First-principles data

compound	case	theory	remark	result
amorphous In-Ga-Zn-O (In:Ga:Zn = 1:3:6)	O atom (bonded to 2 In and 1 Ga; 3.69 Å from the defect) at two interstitial H from a split H2 (charge 0; as one H on metal and a hydroxyl; the metals nearest to either H are Zn at 1.7 Å, Zn at 1.8 Å, Ga at 2.3 Å, Zn at 2.5 Å and In at 2.7 Å)	HSE06 on r2SCAN geometries	such values missed their lab check; a learned potential made the glass	quadrupole coupling C_Q of ¹⁷O 2.66 MHz
non-crystalline In-Zn oxide of metal composition In:Zn = 5:1	O atom (bonded to 4 In; 2.70 Å from the defect) at an O vacancy holding one H (charge +1; as H on metal; the missing O was bonded to 4 In; nearest metals In at 2.0 Å, In at 2.3 Å, In at 2.5 Å, In at 2.9 Å and Zn at 3.4 Å)	HSE06 on r2SCAN geometries	such values missed their lab check; a learned potential made the glass	quadrupole coupling C_Q of ¹⁷O 4.28 MHz
amorphous In-Ga oxide (In:Ga = 1:5)	O atom (bonded to 1 In and 2 Ga; 2.38 Å from the defect) at an O vacancy holding one H (charge +1; as H on metal; the missing O was bonded to 4 Ga; nearest metals Ga at 1.9 Å, Ga at 2.1 Å, Ga at 2.5 Å, Ga at 2.7 Å and Ga at 3.0 Å)	r²SCAN	such values missed their lab check; a learned potential made the glass; the structure isn't a minimum in HSE06; includes a lasting rearrangement of the glass	quadrupole coupling C_Q of ¹⁷O 4.32 MHz; field-gradient asymmetry η 0.71
amorphous In-Ga-Zn-O (In:Ga:Zn = 5:1:6)	O atom (bonded to 1 In, 1 Ga and 2 Zn; 3.97 Å from the defect) at interstitial H (charge -1; as a hydroxyl; nearest metals Zn at 2.4 Å, Zn at 2.4 Å, Zn at 2.4 Å, Ga at 2.6 Å and In at 2.7 Å)	r²SCAN	such values missed their lab check; a learned potential made the glass; it may ionize in a larger cell; metals trap two of the electrons, and in HSE06 such forms are almost never as stable as charge +1; includes a lasting rearrangement of the glass	quadrupole coupling C_Q of ¹⁷O -2.71 MHz; field-gradient asymmetry η 0.30
non-crystalline In-Zn oxide of metal composition In:Zn = 1:3	O atom (of a hydroxyl; neighbours Zn at 2.06 Å (which has 4 O), In at 2.16 Å (5 O), In at 2.30 Å (6 O); H at 1.019 Å; 1.02 Å from the defect) at interstitial H (charge +1; as a hydroxyl; nearest metals Zn at 2.3 Å, Zn at 2.4 Å, In at 2.6 Å, In at 2.8 Å and In at 2.9 Å)	LAK on r2SCAN geometries	such values missed their lab check; a learned potential made the glass; the sign means little, as η is near 1	quadrupole coupling C_Q of ¹⁷O -3.62 MHz; field-gradient asymmetry η 0.74
amorphous In-Ga oxide (In:Ga = 1:2)	O atom (bonded to 3 In and 1 Ga; 3.74 Å from the defect) at an O vacancy (charge +2; the missing O was bonded to 2 In and 1 Ga; nearest metals Ga at 2.2 Å, In at 2.5 Å, Ga at 2.5 Å, In at 2.9 Å and In at 3.5 Å)	HSE06 on r2SCAN geometries	such values missed their lab check; a learned potential made the glass; the sign means little, as η is near 1	quadrupole coupling C_Q of ¹⁷O -2.42 MHz
Ga2O3 in the amorphous phase	O atom (bonded to 3 Ga; 2.69 Å from the defect) at an O vacancy holding one H (charge +1; as H on metal; the missing O was bonded to 3 Ga; nearest metals Ga at 1.6 Å, Ga at 2.8 Å, Ga at 3.0 Å, Ga at 3.1 Å and Ga at 3.3 Å)	LAK on r2SCAN geometries	such values missed their lab check; a learned potential made the glass	quadrupole coupling C_Q of ¹⁷O 5.34 MHz
amorphous In-Ga oxide (In:Ga = 1:1)	O atom (bonded to 2 In and 1 Ga; 3.54 Å from the defect) at an O vacancy holding two H (charge +2; as one H on metal and a hydroxyl; the missing O was bonded to 3 In and 1 Ga; nearest metals In at 2.0 Å, In at 2.2 Å, Ga at 2.4 Å, In at 2.8 Å and In at 3.8 Å)	LAK on r2SCAN geometries	such values missed their lab check; a learned potential made the glass; the sign means little, as η is near 1	quadrupole coupling C_Q of ¹⁷O -3.82 MHz